First-principles data

Q: What does r2SCAN+rVV10 on rev-vdW-DF2 geometries give for an ordered monolayer of the carboxylic acid C7H5F9O2 (R-COOH → RCOO* + ½ H2, R = 1H,1H,2H,2H-perfluorohexyl) on bare Ni(111) substrate (Γ = 2.4 molecules nm⁻², 1/cell) (remark: not checked against measurements; uncertain by about 0.2 μB)?
A: The change in the ferromagnetic slab's spin moment on coating is -0.2 μB per molecule.

Q: What does rev-vdW-DF2 give for an ordered monolayer of the carboxylic acid C12H25NO2 (R-COOH → RCOO* + ½ H2, R = 11-aminoundecyl) on bare Co(0001) (5.44 molecules per nm², 2 per cell) (remark: not checked against measurements; uncertain by about 0.2 μB)?
A: The change in the ferromagnetic slab's spin moment on coating is 0.0 μB per molecule.